Simulation summary

r²SCAN run on In₅Ru₂Hf₄ (P2/m, no. 10) finished: ε_2^inter(3 eV) = 15, ε_2^inter(5 eV) = 12